Calculated properties

C$_{2}$Fe$_{2}$La in I4/mmm, tetragonal; r2SCAN meta-GGA; density 7.39 g/cm³
AgO$_{12}$Ru$_{3}$ in R3c, rhombohedral; r2SCAN meta-GGA; density 2.95 g/cm³
Cu$_{7}$Si$_{2}$ in P$\bar{3}$m1, trigonal; r2SCAN meta-GGA; density 7.93 g/cm³
Ba8Sr2Au in C2/m; r2SCAN meta-GGA; density 3.67 g/cm³
CeNi$_{2}$P$_{2}$ in I4/mmm, tetragonal; r2SCAN meta-GGA; density 7.18 g/cm³
Ba$_{2}$O$_{6}$UV in R$\bar{3}$m, rhombohedral; r2SCAN+U; density 7.47 g/cm³
TaV2Se6 in C2/m; r2SCAN+rVV10; density 6.33 g/cm³
Mg6Pt5 in Cmmm; r2SCAN meta-GGA (remark: elastically unstable); density 10.1 g/cm³